Computed values

- gaseous WF5(SH), name: pentafluoro(sulfanyl)tungsten: ωB97X-D3(BJ) shortest center-to-ligand W-F distance 1.832 Å, longest W(center)–F(ligand) distance 1.864 Å, internuclear separation R(W–S) 2.341 Å, min ∠F-W-F 84 °, ∠(F–W–F)_max 170 °, min ∠F-W-S 82 °
- gaseous WF4(OH)2: PBE0-D3(BJ) shortest center-to-ligand W-F distance 1.843 Å, maximum W-F distance between the central atom and its ligands 1.865 Å, shortest center-to-ligand W-O distance 1.844 Å, maximum W-O distance between the central atom and its ligands 1.860 Å, q(W) of the central atom, IAO 2.35 e, q_Bader(W), central atom 3.47 e
- gaseous WF6(NHMe2)⁻, doublet, in loosely held pieces, anion of: (dimethylamine)hexafluorotungsten: ωB97X-D3(BJ) distance between the closest pair of tungsten and fluorine atoms 1.868 Å, internuclear separation R(W–N) 4.081 Å
- gaseous WF5(hmds), hmds: bis(trimethylsilyl)amido: PBE0-D3(BJ) shortest center-to-ligand W-F distance 1.854 Å, maximum W-F distance between the central atom and its ligands 1.883 Å, W-N bond length (central atom to ligand) 1.900 Å, q(W) of the central atom, IAO 2.32 e, q_Bader(W), central atom 3.40 e
- gaseous WF5: PBE0-D3(BJ) shortest center-to-ligand W-F distance 1.805 Å, maximum W-F distance between the central atom and its ligands 1.882 Å, q(W) of the central atom, IAO 2.25 e, q_Bader(W), central atom 3.08 e
- gaseous WF3Cl⁻, doublet, anion of: chlorotrifluorotungsten: ωB97X-D3(BJ) shortest center-to-ligand W-F distance 1.864 Å, longest W(center)–F(ligand) distance 1.934 Å, internuclear separation R(W–Cl) 2.372 Å, min ∠Cl-W-F 91 °, widest Cl–W–F angle 180 °, min ∠F-W-F 89 °
- gaseous WF5(SH)⁺, doublet, cation of: pentafluoro(sulfanyl)tungsten: ωB97X-D3(BJ) shortest center-to-ligand W-F distance 1.791 Å, longest W(center)–F(ligand) distance 1.815 Å, internuclear separation R(W–S) 2.629 Å, min ∠F-W-F 89 °, ∠(F–W–F)_max 164 °, min ∠F-W-S 80 °